First-principles data

A Hf atom (bonded to 5 O at 2.03 to 2.37 Å and 1 N at 2.12 Å; bonded to the added N; 0.5 Å into the amorphous HfO2 from the interface) at an O vacancy with added N (charge -1; at the interface) in a stack of amorphous HfO2 on amorphous In2O3 was studied in r²SCAN ΔSCF on HSE06 geometries (remark: atoms' shifts narrowly missed their lab check; one small model of the interface; the frozen core made Hf's shifts 21% too large in test molecules), where its Hf 4f CLS vs. the same atom with the defect absent equals -0.64 eV.

Within PBEsol ΔSCF on HSE06 geometries, a Hf atom (bonded to 5 O at 1.94 to 2.16 Å; 2.3 Å from the defect's centre; 1.0 Å into the orthorhombic Hf0.5Zr0.5O2 from the interface) at an O vacancy (charge +2; 0.6 Å into the amorphous SiO2 from the interface) in a stack of orthorhombic Hf0.5Zr0.5O2(100) film on an amorphous SiO2 substrate (remark: atoms' shifts narrowly missed their lab check; one small model of the interface; the alloy is an ordered stand-in; includes a wider rearrangement of the stack; atoms move off their sites; the frozen core made Hf's shifts 21% too large in test molecules) is found to have a Hf 4f XPS shift relative to the mean line of pristine orthorhombic Hf0.5Zr0.5O2 of 0.61 eV, an initial-state part of the Hf 4f shift relative to the mean line inside the orthorhombic Hf0.5Zr0.5O2 without the defect of 0.40 eV and a final-state contribution to the Hf 4f core-level shift relative to the average line inside defect-free orthorhombic Hf0.5Zr0.5O2 of 0.21 eV.

A Hf atom (bonded to 7 O at 1.99 to 2.50 Å; 2.9 Å from the defect's centre; 1.0 Å into the amorphous HfO2 from the interface) at interstitial H (charge +1; 0.6 Å into the amorphous HfO2 from the interface) in a stack of amorphous Al2O3 with an amorphous HfO2 overlayer was studied in HSE06 ΔSCF (remark: atoms' shifts narrowly missed their lab check; one small model of the interface; includes a wider rearrangement of the stack; the frozen core made Hf's shifts 21% too large in test molecules), where its Hf 4f CLS vs. the same atom with the defect absent equals 0.22 eV.

Within PBEsol ΔSCF on r²SCAN geometries, a Hf atom (bonded to 6 O at 2.01 to 2.74 Å and 1 W at 3.22 Å; 2.0 Å from the defect's centre; 2.6 Å into the monoclinic HfO2(010) from the electrode's outer plane) at an O vacancy (1.9 Å into the monoclinic HfO2(010) from the electrode's outer plane) in a stack of sandwich of m-phase HfO2(010) between tungsten (110) slabs (oxygen content raised by 5.6 atoms per nm²) (remark: atoms' shifts narrowly missed their lab check; one small model of the interface; a final state screened by an electron from the metal, up to 1 eV under the poorly screened one; the frozen core made Hf's shifts 21% too large in test molecules) is found to have a Hf 4f CLS vs. the same atom with the defect absent of -0.02 eV, a Hf 4f core-level shift in the initial-state approximation, with respect to the same atom in the absence of the defect of 0.29 eV and a screening part of the defect-induced Hf 4f core-level shift (same atom, with vs. without the defect) of -0.31 eV.

Within r²SCAN ΔSCF, the B-Hf pair (B(Al)–Hf(Al)) in wurtzite aluminum nitride in P6_3mc, No. 186 (charge +1, atom: Hf with 5 N at 2.02 to 2.87 Å, part of the defect) (remark: such values missed their lab check, which had only other elements; the frozen core may make Hf's shifts 10 to 20% too large) is found to have a Hf 4f core-level binding energy shift relative to substitutional Hf on the Al site in charge state +1 of -0.02 eV, an initial-state component of the Hf 4f XPS chemical shift, referenced to hafnium substituting for aluminum in the +1 charge state of 0.00 eV and a core-hole screening contribution to the Hf 4f binding-energy shift with respect to substitutional Hf_Al with charge +1 of -0.02 eV.

A Hf atom (bonded to 6 O at 2.04 to 2.17 Å; 2.1 Å from the defect's centre; 1.6 Å into the monoclinic HfO2 from the interface) at an O vacancy (charge +2; 3.4 Å into the monoclinic HfO2 from the interface) in a stack of monoclinic HfO2(001) on amorphous SiO2 was studied in HSE06 ΔSCF (remark: atoms' shifts narrowly missed their lab check; one small model of the interface; atoms move off their sites; the defect has rebonded away from its first site; the frozen core made Hf's shifts 21% too large in test molecules), where its Hf 4f CLS vs. the same atom with the defect absent equals 1.18 eV.

Lu on Hf's site next to a vacancy of O in monoclinic HfO2 in P21/c (charge -1, on the O site with 4 Hf at 2.14 to 2.25 Å, atom: Hf with 6 O at 2.05 to 2.23 Å, 2.2 Å from the defect) was studied in PBEsol ΔSCF on r²SCAN geometries (remark: such values missed their lab check, which had only other elements; the frozen core may make Hf's shifts 10 to 20% too large), where its Hf 4f core-level binding energy shift from the defect-free crystal equals -0.82 eV.

A Hf atom (bonded to 6 O at 1.97 to 2.25 Å and 1 F at 2.13 Å; bonded to the added F; 2.3 Å into the amorphous HfO2 from the interface) at an O dangling bond (backed by two Hf) with F in place of the O (charge 0; 1.4 Å into the amorphous HfO2 from the interface) in a stack of a-HfO2 on monolayer WSe2 was studied in HSE06 ΔSCF on HSE06+D3(BJ) geometries (remark: atoms' shifts narrowly missed their lab check; one small model of the interface; the frozen core made Hf's shifts 21% too large in test molecules), where its EB − ⟨EB⟩ for Hf 4f (average taken inside the amorphous HfO2 without the defect) equals 0.22 eV.

Within HSE06 ΔSCF on HSE06+D3(BJ) geometries, a Hf atom (bonded to 7 O at 2.03 to 2.26 Å; 2.7 Å from the defect's centre; 4.8 Å into the amorphous HfO2 from the interface) at interstitial H (charge +1; 5.8 Å into the amorphous HfO2 from the interface) in a stack of a-HfO2 on monolayer WS2 (remark: atoms' shifts narrowly missed their lab check; one small model of the interface; the frozen core made Hf's shifts 21% too large in test molecules) is found to have an EB − ⟨EB⟩ for Hf 4f (average taken inside the amorphous HfO2 without the defect) of 0.32 eV.

Within r²SCAN ΔSCF on HSE06+D3(BJ) geometries, a Hf atom (bonded to 7 O at 2.01 to 2.73 Å; 2.5 Å from the defect's centre; 5.3 Å into the amorphous HfO2 from the interface) at an O vacancy (charge +2; 5.1 Å into the amorphous HfO2 from the interface) in a stack of a-HfO2 on monolayer MoS2 (remark: atoms' shifts narrowly missed their lab check; one small model of the interface; includes a wider rearrangement of the stack; the frozen core made Hf's shifts 21% too large in test molecules) is found to have an EB − ⟨EB⟩ for Hf 4f (average taken inside the amorphous HfO2 without the defect) of 0.54 eV.

Within r²SCAN ΔSCF, a Hf atom (bonded to 6 O at 1.99 to 2.27 Å; 3.4 Å from the defect's centre; 3.5 Å into the monoclinic HfO2(010) from the electrode's outer plane) at La on Hf's site (2.8 Å into the monoclinic HfO2(010) from the electrode's outer plane) in a stack of TiN(001)/monoclinic HfO2(010)/TiN(001) capacitor with excess oxygen (3.7 atoms/nm²) (remark: atoms' shifts narrowly missed their lab check; one small model of the interface; the shift's zero is unsure by a few tenths of an eV; the frozen core made Hf's shifts 21% too large in test molecules) is found to have a Hf 4f core-level binding-energy shift ΔEB from the mean peak position 3 to 5.5 Å from the metal in monoclinic HfO2(010) with the defect absent of -0.62 eV.

The Hf-O pair (Hf(Al)–O(i)) in corundum (aluminium oxide) (charge +1, atom: Hf with 7 O at 1.99 to 2.25 Å, part of the defect) was studied in HSE06 ΔSCF on r²SCAN geometries (remark: such values missed their lab check, which had only other elements; the frozen core may make Hf's shifts 10 to 20% too large), where its Hf 4f core-level binding energy shift relative to substitutional Hf on the Al site in charge state +1 equals -0.14 eV.

Within PBEsol ΔSCF on HSE06 geometries, a Hf atom (bonded to 8 O at 1.99 to 2.40 Å; 3.2 Å from the defect's centre; 2.9 Å into the amorphous HfO2 from the interface) at an O vacancy with added N (charge +4; spin moment 1 μB; 0.3 Å into the amorphous HfO2 from the interface) in a stack of amorphous InGa3Zn2O8 with an amorphous HfO2 overlayer (remark: atoms' shifts narrowly missed their lab check; one small model of the interface; the mean of any spin-split line; includes a wider rearrangement of the stack; atoms move off their sites; the frozen core made Hf's shifts 21% too large in test molecules) is found to have an EB − ⟨EB⟩ for Hf 4f (average taken inside the amorphous HfO2 without the defect) of 0.38 eV.

A Hf atom (bonded to 5 O at 1.96 to 2.32 Å and 1 N at 2.31 Å; bonded to the added N; 0.5 Å into the amorphous HfO2 from the interface) at an O vacancy with added N (charge +2; spin moment 1 μB; 0.6 Å into the amorphous HfO2 from the interface) in a stack of amorphous InGaZn4O7 with an amorphous HfO2 overlayer was studied in PBEsol ΔSCF on HSE06 geometries (remark: atoms' shifts narrowly missed their lab check; one small model of the interface; the mean of any spin-split line; includes a wider rearrangement of the stack; the frozen core made Hf's shifts 21% too large in test molecules), where its EB − ⟨EB⟩ for Hf 4f (average taken inside the amorphous HfO2 without the defect) equals -0.14 eV.

Within PBEsol ΔSCF on HSE06 geometries, a Hf atom (bonded to 6 O at 2.00 to 2.20 Å; 2.5 Å from the defect's centre; 4.9 Å into the amorphous HfO2 from the interface) at an O vacancy (charge +2; 3.3 Å into the amorphous HfO2 from the interface) in a stack of amorphous InGaZnO4 with an amorphous HfO2 overlayer (remark: atoms' shifts narrowly missed their lab check; one small model of the interface; the frozen core made Hf's shifts 21% too large in test molecules) is found to have a Hf 4f CLS vs. the same atom with the defect absent of 0.29 eV, a Hf 4f core-level shift in the initial-state approximation, with respect to the same atom in the absence of the defect of 0.26 eV and a screening part of the defect-induced Hf 4f core-level shift (same atom, with vs. without the defect) of 0.03 eV.

The Hf-Na pair (Hf(Si)–Na(i)) in quartz (silicon dioxide) in P3_221, No. 154 (charge +1, atom: Hf with 4 O at 1.92 to 1.96 Å, part of the defect) was studied in HSE06 ΔSCF on r²SCAN geometries (remark: such values missed their lab check, which had only other elements; the frozen core may make Hf's shifts 10 to 20% too large), where its Hf 4f core-level binding energy shift relative to substitutional Hf on the Si site in charge state 0 equals 0.91 eV.